HISS gives a cadmium-for-indium substitution in Pd2ZnIn (space group P4/mmm) (1 of 8 replaced) a DOS within ~0.4 eV of EF of 0.292 states/eV per atom.
DFT-LDA predicts that Hg substituting for Cu in LaCuO3 (space group R-3c) (1 in 8) has a DOS within ~0.4 eV of EF of 0.267 states/eV per atom.
HSE06 hybrid DFT gives Pt5SnP (space group P4/mmm) a DOS within ~0.4 eV of EF of 0.278 states/eV per atom.
r2SCAN meta-GGA predicts that a germanium-for-silicon substitution (site 7 of 10) in Sn2Si5 (space group P1) (1 of 20 replaced) has a DOS within ~0.4 eV of EF of 0.080 states/eV per atom.
OFR2 gives V substituting for Nb (site 1 of 4) in Nb6WIr (space group Amm2) (1 in 24) a DOS within ~0.4 eV of EF of 0.749 states/eV per atom.
DFT (PBEsol) gives a neutral silver-site vacancy in Ti2AgAl3 (space group Amm2) (36-atom simulation cell) a DOS within ~0.4 eV of EF of 0.688 states/eV per atom, a spin polarization around the Fermi energy of -1.62 %, a cell spin magnetic moment of 2.147 μ_B and a maximum spin magnetic moment on a single atom of 0.230 μ_B.
rev-vdW-DF2 gives a germanium-for-indium substitution (site 3 of 5) in In5Ga2As2Sb5 (space group Cm) (1 of 15 replaced) a DOS within ~0.4 eV of EF of 0.116 states/eV per atom.
r2SCAN+rVV10 predicts that neutral oxygen at an interstitial site in CsMnVCl6 (space group P312) (27-atom simulation cell) (remark: doubtful: the cell isn't fully relaxed) has a DOS within ~0.4 eV of EF of 0.454 states/eV per atom, a spin polarization around the Fermi energy of 55.69 %, a cell spin magnetic moment of 22.25 μ_B and a maximum spin magnetic moment on a single atom of 4.509 μ_B.